DFT results

## CsNaTe (space group P4/nmm), (100) facet, 5.2 Å slab
DFT-PBEsol results
γ_surf: 0.2 J/m2

## Pb3CdS4 (space group Imm2), (100) facet, 6.1 Å slab
DFT-HSE06 results
computed energy band gap: 1.0 eV

## CuSiO3 (space group Pmma), Pt substituting for Cu, 1 in 6
rVV10 results
remark: not the ground state
net spin magnetisation per cell: 5 μB
largest single-site spin moment (m_max): 0.662 μB

## 1T-PtS2, vanadium incorporated on the platinum sublattice, with 25% vanadium
r²SCAN+rVV10 results
remark: doubtful: the moment doesn't fit the electron count, so bands are partly filled on this k-mesh
net spin magnetisation per cell: 1.279 μB
largest single-site spin moment (m_max): 1.502 μB

## orthorhombic MgSiN2 (space group Pna21), Se_N defect (site 2 of 2), with 3.12% selenium
HLE17 results
net spin magnetisation per cell: 0.994 μB
largest single-site spin moment (m_max): 0.178 μB

## perovskite CaPbO3
DFT-HSE06 results
formation energy from the elements: -1.7 eV/atom

## ScNiP (space group Pnma), (010) facet, 7.4 Å slab
DFT-r2SCAN results
electron affinity: 3.9 eV

## Sn3GeSi2 (space group Cm), (010) surface, 6.4 Å film, hydrogen-capped
PET-OMat-S (machine-learned potential) results
surface energy referenced to the bulk and molecular H2: 0.202 J/m2

## Mg3In2Ga (space group Cmmm), (010) facet, 6.8 Å slab
DFT-r2SCAN results
remark: doubtful
workfunction: 3.9 eV

## Hf6CN5 (space group R-3), neutral V_N defect (site 1 of 3), 48-atom cell, μ_i = μ_i(pure element)
DFT-PBEsol results
formation energy: 3.2 eV

## RaSrCdSb2 (space group Cmc21)
DFT-HSE06 results
formation energy from the elements: -1.0 eV/atom

## Mg3Pd (space group P63cm), neutral Mg vacancy (site 2 of 4), 24-atom cell, Pd-rich
DFT-PBEsol results
formation energy: 0.5 eV

## TiNi2Al5 (space group I4/mmm), (100) facet, 7.8 Å slab
DFT-PBEsol results
workfunction: 4.5 eV

## Cs2Te3 (space group Cmc21), (110) facet, 13.7 Å slab
DFT-PBEsol results
E_vac − E_VBM: 4.0 eV

## Ag5In (space group R3m), Zn_In defect, sublattice concentration 1/4
DFT-HSE06 results
remark: doubtful
D(E) averaged from about 0.4 eV below to about 0.4 eV above E_F: 0.236 states/eV per atom

## HfGeSi2O8 (space group Immm), neutral V_O defect (next to 2 Si), supercell of 36 atoms
DD-r²SCANH results
computed largest spacing between adjacent energy levels near the Fermi level: 3.027 eV
computed HOMO-LUMO energy gap ΔE_HL: 3.027 eV